Calculated properties

- monoclinic Ba$_{2}$Sb$_{2}$Te$_{5}$ in P2$_{1}$: r2SCAN density 5.58 g/cm³, decomposition energy ΔE$_{d}$ (compound minus competing phases) 6 meV atom⁻¹, energy of cohesion 3.29 eV per atom
- TiCrPt6 in P63/mmc: r2SCAN atomic volume 15 A^3/atom
- LaBiO2 in R-3m: r²SCAN+rVV10 atomic volume 21 A^3/atom
- trigonal AlSnTaO$_{6}$ in P312: r²SCAN+rVV10 atomic volume 11 A^3/atom
- tetragonal IrV$_{2}$O$_{6}$ in P4$_{2}$/mnm, metal: Li, role: anode: r2SCAN average voltage vs. Li down to 0.05 V 1.53 V, capacity for lithium uptake on discharge to 0.05 V 838 mAh/g, ΔV/V$_{0}$ after Li uptake to a lower cutoff of 0.05 V 106 %
- cubic Rb$_{2}$NaMnH$_{6}$ in Fm-3m: r2SCAN atomic volume 15 A^3/atom
- wurtzite copper monoiodide: derived from r²SCAN and from the RPA on formation and cohesion (on r²SCAN's orbitals) random-phase approximation energy of formation relative to the DFT value -0.12 eV per atom
- orthorhombic zinc titanium nitride in Pmc2$_{1}$: r2SCAN (remark: the crystal is unstable) energy release (−ΔE) on reactive uptake of O$_{2}$ 6.08 eV per molecule